Calculated properties

crystal & space group & case & theory & remark & result \\
\hline
HfO2/SiO2 on a (001)-oriented silicon substrate & - & Hf atom (bonded to 5 O at 1.96 to 2.82 Å and 1 Si at 3.02 Å; 1.9 Å from the defect's centre; 0.6 Å into the amorphous SiO2 from the SiO2/HfO2 interface nearest the channel's upper face) at an O vacancy (charge 0; 0.1 Å into the amorphous SiO2 from the SiO2/HfO2 interface nearest the channel's upper face) in a stack & HSE06 ΔSCF & atoms' shifts narrowly missed their lab check; one small model of the interface; a final state kept from drawing electrons into an empty level; the frozen core made Hf's shifts 21% too large in test molecules; includes this model's interface dipole & core-level Hf 4f binding-energy shift (relative to the mean line inside the amorphous HfO2 without the defect) 0.47 eV \\
amorphous In3GaZn2O8 with an amorphous HfO2 overlayer & - & Hf atom (bonded to 7 O at 2.05 to 2.63 Å; 3.5 Å from the defect's centre; 2.4 Å into the amorphous HfO2 from the interface) at an O vacancy (charge +2; 0.4 Å into the amorphous HfO2 from the interface) in a stack & PBEsol ΔSCF on HSE06 geometries & atoms' shifts narrowly missed their lab check; one small model of the interface; includes a wider rearrangement of the stack; atoms move off their sites; the frozen core made Hf's shifts 21% too large in test molecules & core-level Hf 4f binding-energy shift (relative to the mean line inside the amorphous HfO2 without the defect) 0.64 eV; initial-state part of the Hf 4f shift (relative to the mean line inside the amorphous HfO2 without the defect) 0.70 eV; final-state (screening) part of the Hf 4f shift (relative to the mean line inside the amorphous HfO2 without the defect) -0.06 eV \\
monoclinic HfO2(010) between Mo(110) electrodes with 5.6 more O per nm² & - & Hf atom (bonded to 6 O at 2.05 to 2.26 Å and 1 N at 2.09 Å; bonded to the added N; 3.2 Å into the monoclinic HfO2(010) from the electrode's outer plane) at N on O's site (1.7 Å into the monoclinic HfO2(010) from the electrode's outer plane) in a stack & PBEsol ΔSCF on r2SCAN geometries & atoms' shifts narrowly missed their lab check; one small model of the interface; the shift's zero is unsure by a few tenths of an eV; the frozen core made Hf's shifts 21% too large in test molecules & core-level Hf 4f binding-energy shift (relative to the mean line 3 to 5.5 Å from the metal in the monoclinic HfO2(010) without the defect) -0.74 eV; initial-state part of the Hf 4f shift (relative to the mean line 3 to 5.5 Å from the metal in the monoclinic HfO2(010) without the defect) -0.64 eV; final-state (screening) part of the Hf 4f shift (relative to the mean line 3 to 5.5 Å from the metal in the monoclinic HfO2(010) without the defect) -0.10 eV \\
amorphous InGaZn4O7 with an amorphous HfO2 overlayer & - & Hf atom (bonded to 5 O at 2.03 to 2.46 Å and 1 N at 2.08 Å; bonded to the added N; 0.3 Å into the amorphous HfO2 from the interface) at an O vacancy with added N (charge -1; 0.9 Å into the amorphous InGaZn4O7 from the interface) in a stack & PBEsol ΔSCF on HSE06 geometries & atoms' shifts narrowly missed their lab check; one small model of the interface; the frozen core made Hf's shifts 21% too large in test molecules & core-level Hf 4f binding-energy shift (relative to the mean line inside the amorphous HfO2 without the defect) -0.40 eV; initial-state part of the Hf 4f shift (relative to the mean line inside the amorphous HfO2 without the defect) -0.29 eV; final-state (screening) part of the Hf 4f shift (relative to the mean line inside the amorphous HfO2 without the defect) -0.11 eV \\
o-Hf0.5Zr0.5O2(100) on a-SiO2 & - & Hf atom (bonded to 6 O at 1.93 to 2.52 Å; 2.4 Å from the defect's centre; 1.4 Å into the orthorhombic Hf0.5Zr0.5O2 from the interface) at an O vacancy (charge +2; 0.4 Å into the orthorhombic Hf0.5Zr0.5O2 from the interface) in a stack & PBEsol ΔSCF on HSE06 geometries & atoms' shifts narrowly missed their lab check; one small model of the interface; the alloy is an ordered stand-in; the frozen core made Hf's shifts 21% too large in test molecules; not converged with the cell's size & core-level Hf 4f binding-energy shift (relative to the same atom without the defect) 0.24 eV; initial-state part of the Hf 4f shift (relative to the same atom without the defect) 0.27 eV \\
TaN(001)/monoclinic HfO2(001)/TaN(001) & - & Hf atom (bonded to 4 O at 2.01 to 2.10 Å, 1 H at 2.29 Å and 1 N at 2.43 Å; bonded to the added H; 2.5 Å into the monoclinic HfO2(001) from the electrode's outer plane) at interstitial H (1.8 Å into the monoclinic HfO2(001) from the electrode's outer plane) in a stack & LAK ΔSCF on r2SCAN geometries & atoms' shifts narrowly missed their lab check; one small model of the interface; the stack has a lower, rebuilt form; without the defect, a final state screened by an electron from the metal, up to 1 eV under the poorly screened one; a final state screened by an electron from the metal, up to 1 eV under the poorly screened one; the frozen core made Hf's shifts 21% too large in test molecules & core-level Hf 4f binding-energy shift (relative to the same atom without the defect) 0.50 eV \\
HfZrO4 & #7 & tantalum–fluorine defect pair (TaHf–FO), polar orthorhombic phase, Hf and Zr in alternate (001) planes, charge -2, on the O site with 2 Hf at 2.13 to 2.25 Å and 2 Zr at 2.13 to 2.26 Å, atom: Hf with 6 O at 2.05 to 2.21 Å and 1 F at 2.18 Å, 2.2 Å from the defect & PBEsol ΔSCF on r2SCAN geometries & such values missed their lab check, which had only other elements; the frozen core may make Hf's shifts 10 to 20% too large; less sure, as charge may have moved towards the hole & core-level Hf 4f binding-energy shift (relative to the perfect crystal) -0.29 eV \\
hafnon (HfSiO4) & - & vacancy–silicon defect pair (VO–SiHf), charge 0, atom: Hf with 7 O at 2.10 to 2.30 Å, 2.2 Å from the defect & r2SCAN ΔSCF & such values missed their lab check, which had only other elements; the frozen core may make Hf's shifts 10 to 20% too large & core-level Hf 4f binding-energy shift (relative to the perfect crystal) -0.43 eV; initial-state part of the Hf 4f shift (relative to the perfect crystal) -0.05 eV; final-state (screening) part of the Hf 4f shift (relative to the perfect crystal) -0.38 eV \\
amorphous InGa3Zn2O8 with an amorphous HfO2 overlayer & - & Hf atom (bonded to 7 O at 2.00 to 2.44 Å; 3.0 Å from the defect's centre; 3.1 Å into the amorphous HfO2 from the interface) at an O vacancy (charge +2; 1.1 Å into the amorphous HfO2 from the interface) in a stack & r2SCAN ΔSCF on HSE06 geometries & atoms' shifts narrowly missed their lab check; one small model of the interface; includes a wider rearrangement of the stack; the frozen core made Hf's shifts 21% too large in test molecules & core-level Hf 4f binding-energy shift (relative to the mean line inside the amorphous HfO2 without the defect) 0.62 eV \\